Calculated properties

PBEsol ΔSCF on r2SCAN+rVV10 geometries gives a surface Al atom (bonded to 3 O and H; 0.4 Å above the adsorbate-free surface's top heavy atom) beside intact adsorbed SiH2I2 on bare α-Al2O3(0001) (coverage 0.73 per nm²) (remark: its lab check passed, but had no case like this; its calibration, in a metal, may not carry over; at best metastable, as a reacted form is lower) an EB(Al 2p3/2) (adsorbate-free surface E_vac = 0, calibrated to one experimental line) of 79.00 eV.